Calculated properties

With r2SCAN+rVV10, we obtain for a-Zr0.58Ta0.36Ti0.06O2.18 (remark: a learned potential made the glass; this method failed its lab check; its conductivities tend to be low) a κAF at 100 K of 0.422 W m⁻¹ K⁻¹, a κAF at 150 K of 0.596 W m⁻¹ K⁻¹, a κAF at 200 K of 0.724 W m⁻¹ K⁻¹, a κAF at 250 K of 0.816 W m⁻¹ K⁻¹, a κAF at 400 K of 0.968 W m⁻¹ K⁻¹ and a κAF at 500 K of 1.02 W m⁻¹ K⁻¹.

Calculations on a-Ge0.5Sb0.05Te0.18Se0.27 with r2SCAN+rVV10 (remark: a learned potential made the glass) yield a mass density of 5.144 g/cm³, a Young's modulus of 30.899 GPa, an average CN of 3.060, an average bond length of 2.574 Å and a formation energy of -0.021 eV atom⁻¹.

With DFT-HSE06, we obtain for a C_i center in a-Al–Mg–O (28.6 at.% Al, 14.3 at.% Mg and 57.1 at.% O) (avg. over sites) (remark: this method missed its lab check; a learned potential made the glass) a vertical defect level above Ev, charge state -3 to -2 of 2.27 eV and a vertical transition level (-3 → -2), depth below the conduction band minimum of 2.90 eV.

Calculations on amorphous Zr35Al27Ti21Si17 oxide with r2SCAN+rVV10 (remark: a learned potential made the glass) yield a mass density of 4.007 g/cm³, a Young's modulus of 117.351 GPa, an average number of nearest neighbors per cation of 5.259, an average bond length of 1.943 Å and a formation energy of -3.327 eV atom⁻¹.